Computed values

Crystal & Symmetry & System & Functional & Remark & Magnetization M [μ_B/atom] & observed \\
\hline
Cu-Co compound Cu$_{5}$Co$_{3}$ & P-6m2 & - & r2SCAN & - & 0.71 & - \\
Sr$_{2}$MnOF$_{6}$ & Cc & - & r2SCAN & - & 0.30 & - \\
lead titanium hafnium oxide PbTi$_{2}$HfO$_{6}$ & R32 & - & HSE06 & - & 0.20 & - \\
CuFeP & P-62m & - & vdW-DF & - & 0.66 & - \\
Co-Pd compound CoPd & P3m1 & (11-20) plane strained biaxially by +2% & PBE & - & 1.06 & unstrained CoPd (phase not stated): saturation moment per atom = 1.16 μB \\
barium copper vanadium fluoride BaCuVF$_{6}$ & P-31c & - & r2SCAN & - & 0.22 & - \\
Mn-Sn compound Mn$_{3}$Sn & P6$_{3}$/mmc & (0001) plane strained biaxially by -1% & PBEsol & - & 1.24 & - \\
rhenium tungsten selenide ReWSe$_{4}$ & P-6m2 & - & r2SCAN & - & 0.16 & - \\
Li4Mn3NiO8 & R-3m & - & LDA & not the ground state & 0.56 & - \\
NiBrI & R3m & (0001) plane strained biaxially by -1.5% & PBE+D3(BJ) & - & 0.00 & - \\
sodium chromium oxide NaCrO$_{2}$ & C2/m & (001) plane strained biaxially by +3% & mBJ & - & 0.00 & - \\
K2OsBr6 & Fm-3m & - & r2SCAN & - & 0.22 & - \\
VWS2Se2 & P3m1 & on the lattice of NbWS2Se2 & rev-vdW-DF2 & - & 0.13 & - \\
Co-Pd-In-Sn compound Co$_{3}$Pd$_{3}$In$_{2}$Sn$_{2}$ & Pmm2 & constrained to the Co$_{3}$Pd$_{3}$In$_{2}$Bi$_{2}$ lattice & r2SCAN & - & 0.45 & - \\
CrOCl & P2/c & - & rev-vdW-DF2 & - & 0.00 & - \\
VNbO4 & Pmmm & spins ferromagnetic & PBE & - & 0.28 & - \\